Computed values

* RbMnVF6 (space group P312, trigonal): MACE-MPA-0 (machine-learned potential) lowest zone-center optical phonon frequency (negative if imaginary) 67.78 cm^-1
* LaCaPO (space group R-3m): MACE-MPA-0 (machine-learned potential) lowest zone-center optical phonon frequency (negative if imaginary) 76.20 cm^-1
* AsSeI (space group C2/m, monoclinic): MACE-MPA-0+D3(BJ) (machine-learned potential) lowest zone-center optical phonon frequency (negative if imaginary) 57.07 cm^-1
* SrMgAg2Au3 (space group C2, monoclinic): MACE-MPA-0 (machine-learned potential) lowest zone-center optical phonon frequency (negative if imaginary) 46.14 cm^-1
* Sr2NiSeO6 (space group I4/m, tetragonal): SevenNet-0+D3(BJ) (machine-learned potential) (remark: not the ground state) lowest zone-center optical phonon frequency (negative if imaginary) 34.59 cm^-1
* ZrW2NbC4 (space group C2/m, monoclinic): SevenNet-0 (machine-learned potential) lowest zone-center optical phonon frequency (negative if imaginary) 40.40 cm^-1
* ZnSc2GeN4 (space group I-42m, tetragonal): PBEsol lowest zone-center optical phonon frequency (negative if imaginary) 157.3 cm^-1
* Mg2Cu (space group Fm-3m, cubic): r²SCAN lowest zone-center optical phonon frequency (negative if imaginary) 194.6 cm^-1
* CH3Cl (space group P21/c, monoclinic): rVV10 (remark: doubtful: the cells may differ in a second way, such as a distortion that only some of them made, so their differences needn't come from the stated change) lowest zone-center optical phonon frequency (negative if imaginary) -71.10 cm^-1
* Au2Ga (space group Fm-3m, cubic): AM05 lowest zone-center optical phonon frequency (negative if imaginary) 92.58 cm^-1
* Sr4Hg5La (space group P4/mmm, tetragonal): MACE-MPA-0 (machine-learned potential) lowest zone-center optical phonon frequency (negative if imaginary) 24.46 cm^-1
* AgAuSnO2 (space group C2/c, monoclinic): LDA (remark: doubtful: it relaxed to a cell whose proportions differ from the given one's by over 8%) lowest zone-center optical phonon frequency (negative if imaginary) 23.78 cm^-1